DFT results

LiScAl2O5 in Cmcm by r²SCAN -> D<sub>calc</sub> 3.96 g/cc, energy relative to competing phases 81 meV/atom, atomization energy per atom 6.24 eV atom⁻¹
glaserite-type Rb<sub>1.5</sub>Na<sub>0.5</sub>RuO<sub>4</sub> by r²SCAN -> ΔH<sub>f</sub> -1.5 eV atom⁻¹
CuCr<sub>5</sub>S<sub>8</sub> in No. 119 by r²SCAN -> average volume per atom 18 Å^3/atom
KBeSb in No. 194 by r²SCAN -> ΔH<sub>f</sub> -0.4 eV atom⁻¹
Y4PdBr5 in C2/m by optB86b-vdW -> net magnetization 0.0 Bohr magnetons per atom
Ca<sub>2</sub>YN<sub>2</sub> in No. 166 by r²SCAN -> net magnetization 0.0 Bohr magnetons per atom
lithium tetrafluoroaurate (LiAuF<sub>4</sub>) in No. 15 by HSE -> calculated minimum direct band gap 5.01 eV, D<sub>calc</sub> 4.15 g/cc, energy relative to competing phases -94 meV/atom
Na<sub>3</sub>CrO<sub>4</sub> in No. 121 by r²SCAN -> average volume per atom 15 Å^3/atom
Sc<sub>2</sub>Co<sub>3</sub>In in No. 194 by r²SCAN -> D<sub>calc</sub> 6.63 g/cc, energy relative to competing phases 67 meV/atom, atomization energy per atom 4.36 eV atom⁻¹, N(E<sub>F</sub>) 0.50 per eV per atom
sodium antimonite (NaSbO<sub>2</sub>) in No. 15 by r2SCAN+rVV10 -> net magnetization 0.0 Bohr magnetons per atom
Cs2ScInBr6 in Fm-3m, start: r²SCAN by G0W0@r2SCAN -> minimum direct G0W0 band gap (r2SCAN starting point) 4.14 eV, smallest vertical gap minus band gap by single-shot GW on r2SCAN orbitals 0.00 eV
RbIrSe<sub>2</sub> in No. 166 by GGA-PBE -> calculated VBM–CBM gap 0.9 eV